DFT results

PBE0@PBE run on WMoS3Te (P3m1), under +1.5% shear between [1-100] and [0001] finished: calculated direct band gap = 2.471 eV